With LC-ωPBE-D3(BJ)/SMD//B3LYP-D4, we obtain for Si–O bond cleavage in SiF3-OSi(OSiH3)3 (a cluster model of SiO2) by F⁻ in aqueous solution (+3 explicit H2O, 1 M etchant, associative route, 2nd alternative to the lowest route found) (remark: this method missed its lab check; rough, as a constrained structure stands in for a saddle) a Gibbs energy of activation at 25 °C taken as the largest increase from the reactants or any preceding minimum of 46.9 kJ/mol.
With HSE06-D3(BJ)//r2SCAN+rVV10, we obtain for a neutral C atom on Si's site in H-covered Si(001)-2×1, strained by +1.5% in its plane (2.44 nm² cell) (remark: r2SCAN+rVV10 missed its lab check) an E_seg(9→6), negative = favourable of -0.03 eV.
Calculations on the gas-phase complex formed between HfI4 and Si(OH)2(OSiH3)2 before they react to yield Hf(OSi(OH)(OSiH3)2)I3 and HI (singlet; second reactant: a molecular model of a geminal silanol; surface modeled: silica) with r2SCAN-D4//ωB97X-D3(BJ) (remark: not checked against measurements) yield a ΔH(298 K) relative to separated reactants of -68.9 kJ/mol.
With DD-PBE0 on HSE06 geometries, we obtain for the complex formed by substitutional Ge and a N interstitial in Si (elemental silicon) (charge 0, spin 1/2, about Cs symmetry, nucleus: Si with 4 Si at 2.36 to 2.45 Å, 5.67 Å from the atom with the most spin) (remark: the isotropic part lacks core polarization) an isotropic hyperfine constant a(²⁹Si) of -83.4 MHz and a ²⁹Si anisotropic hyperfine parameter b (with A∥ = a + 2b) of -6.09 MHz.
Calculations on a Zn atom (bonded to 4 O; to 5 O without the defect; 3.45 Å from the defect) at interstitial H (charge -1; as H on metal; nearest metals Zn at 1.7 Å, Zn at 1.7 Å, Ga at 3.3 Å, Zn at 3.5 Å and In at 3.7 Å) in a-InGaZnO4 at a low density of 5.53 g/cm³ with HSE06 on r2SCAN geometries (remark: such values missed their lab check; a learned potential made the glass; usually not the lowest form at this charge) yield a ⁶⁷Zn quadrupole coupling constant (C_Q) of -24.8 MHz.
Calculations on a vacancy of N in β-Si3N4 (space group P63/m) (in its lowest form at each charge) with HSE06 (remark: not checked against measurements) yield a formation energy change ΔE_form at the VBM for defect charge +1 and a -1.5% hydrostatic change in cell volume of -78 meV, a formation energy change ΔE_form at the VBM for defect charge +1 and a +1.5% hydrostatic change in cell volume of 59 meV, a change in defect formation energy at -2% biaxial strain in the (001) plane for charge state +1, with the Fermi level at the VBM of -259 meV, a change in defect formation energy at +2% biaxial strain in the (001) plane for charge state +1, with the Fermi level at the VBM of 71 meV, a strain-induced shift in formation energy for the lowest-energy defect orientation, uniaxial stress along [100], -1% strain, q = +1, EF = E_VBM of -27 meV and a strain-induced shift in formation energy for the lowest-energy defect orientation, uniaxial stress along [100], +1% strain, q = +1, EF = E_VBM of 19 meV.
Calculations on TiI4 on unpassivated RuAl(110) (adsorbed as the whole molecule, 1.00 per square nanometre) with r2SCAN+rVV10 (remark: this method missed its lab check; partly dissociated, with a bond stretched by over 18%; at best metastable, as a reacted form is lower in r2SCAN+rVV10) yield an Ead (negative values indicate attraction to the surface) of -5.19 eV.
Calculations on a 5-layer stack of BN in Ab Bc Ab Ba Ab stacking (site letters run upward through the stack, cations lowercase and anions uppercase) with rev-vdW-DF2 (remark: not checked against measurements) yield a lattice constant (fixed at the monolayer value) of 2.509 Å, an interlayer binding energy per unit area per interface of 21.25 meV/Å², a potential step (top vacuum minus bottom vacuum) of -4.5 mV and an out-of-plane 2D polarization (positive upward) of -0.040 pC/m.
Calculations on the gas-phase dissociative electron attachment e⁻ + AlMe3(OH2) → AlMe2(OH2) + CH3⁻ with r2SCAN-D4//ωB97X-D3(BJ) (remark: not checked against measurements) yield a thermochemical threshold at 0 K of 3.51 eV.
Calculations on an In-vacancy complex in Ru (elemental ruthenium) (most stable configuration on the diffusion path) with PBEsol (remark: a rival form or path lies close; this method missed its lab check) yield a defect relaxation volume of 1.4 Å3.
Calculations on the second transition state in the aqueous cleavage of the Sn-O bond of Sn(OH)3-OGa(OH)2(H2O) (a cluster model of an oxide of In, Ga, Zn or Sn, such as IGZO or ITO) by H2O2 (keeping its O-O bond) (3 further explicit waters, etchant at 1 mol/L, a path on which the metal first binds the new group; at this point: 2 H transfers) with ωB97M-V/SMD//B3LYP-D4 yield a Wiberg bond index of the Sn–O bond to the leaving group of 0.64, a net atomic charge of the tin centre from intrinsic atomic orbitals of 1.94 e and a partial charge on the leaving oxygen from intrinsic atomic orbital analysis of -1.00 e.
With harmonic transition-state theory on r2SCAN+rVV10//rev-vdW-DF2, we obtain for the dissociation of adsorbed Al(CH3CH(CH2)CH3)(Me-amd) into Al(CH3CH(CH2)CH3)* and Me-amd* on Al/Ni-terminated NiAl(110) (Me-amd: N,N'-dimethylacetamidinate) (remark: the same calculation in rev-vdW-DF2 missed its lab check on barriers; the saddle has no imaginary mode on a rigid slab) a decadic logarithm of the forward rate coefficient in s⁻¹ at 200 °C of 5.8, a decadic logarithm of the forward rate coefficient in s⁻¹ at 300 °C of 6.8, a decadic logarithm of the forward rate coefficient in s⁻¹ at 400 °C of 7.5 and a common logarithm of the rate constant of the back reaction in s⁻¹ per site, at 300 °C and unit coverages of 10.7.